First-principles data

We ran rev-vdW-DF2 with spin-orbit coupling on a 4-layer stack of InSe in AbbA BccB CaaC AbbA stacking (atomic planes listed from the bottom, A/B/C for anions and a/b/c for cations) (remark: not checked against measurements) and found that its ⟨φ⟩_2 − ⟨φ⟩_1 (layer averages of the electrostatic potential at the atoms, numbered from the lowest layer) is 13.0 mV, its ⟨φ⟩_3 − ⟨φ⟩_2 (layer averages of the electrostatic potential at the atoms, numbered from the lowest layer) is -6.2 mV and its ⟨φ⟩_4 − ⟨φ⟩_3 (layer averages of the electrostatic potential at the atoms, numbered from the lowest layer) is -28.0 mV.
We ran HSE06 on an aluminum self-interstitial in wurtzite AlN (charge +2, spin 1/2, about C3v symmetry, nucleus: Al with 3 N at 1.83 Å and 6 Al at 2.41 Å, part of the defect and with the most spin) (remark: this charge is never the stable one) and found that its ²⁷Al nuclear quadrupole coupling constant (NQCC) is -6.57 MHz, its η_Q is 0.00, its Voronoi spin population of the atom is 0.378 electrons, its PAW-sphere s spin population of the atom is 0.110 electrons, its atomic p spin population ρ_p (PAW sphere) is 0.125 electrons and its d-orbital spin population in the atom's PAW sphere is 0.012 electrons.
When interstitial Ru in amorphous SiOCN containing 11% H (charge state 0, averaged over cells) is calculated with r²SCAN+rVV10 on r²SCAN geometries (remark: not checked against measurements; the glass is a bond-switching model; an electronic state is unsure; a lower path may be missing), the effective migration barrier over 10 Å, measured from the lowest site is 2.87 eV.
When gaseous Sn(allyl)Cl3 is calculated with PBE0-D3(BJ), the shortest Sn-C bond length (center to ligand) is 2.147 Å, the max. Sn-C bond length (central atom to ligand) is 3.881 Å, the Sn-Cl bond distance, center to ligand is 2.314 Å, the IAO atomic charge at the Sn center is 1.27 e and the q_Bader(Sn), central atom is 1.90 e.